DFT results

At the r2SCAN level, La4Bi2O9 in P1 shows a highest lattice vibrational frequency of 604 cm⁻¹, a highest zone-center longitudinal optical phonon frequency of 604 cm⁻¹, a phonon band centre of 253 cm⁻¹, a Θ_D from the first moment of the phonon DOS of 485 K, a max. phononic bandgap width of 22 cm⁻¹ and a phonon zero-point energy E_ZP of 47.0 meV/atom.
According to HSE06 + SOC, p-type carriers in Bi2O2S in P-3m1 has a maximum PF/τ at 300 K with a Seebeck coefficient of at least 100 μV/K in magnitude of 23 ×10¹⁰ W/(m K² s).